Compound; Case; Functional; Remark; Result
interstitial hydrogen near the interface between GeO2 and Ge(110); 7.7 Å into the Ge from interface 1, bonded to 2 Ge at charge +1, bonded to 1 Ge at charge -1; TASK; "one site in one model; a metastable level in HSE06; the same calculation in HSE06 missed its lab check"; transition level above valence band of Ge (+1/0) 0.52 eV
an O vacancy with added 2 H near the interface of Al2O3 on Ge(001); 0.4 Å into the amorphous Al2O3 from interface 1, the upper (001) face of Ge against Al2O3; HSE06 hybrid DFT; "one site in one model; one charge is only metastable; this method missed its lab check"; transition level above valence band of Ge (-1/-2) 0.84 eV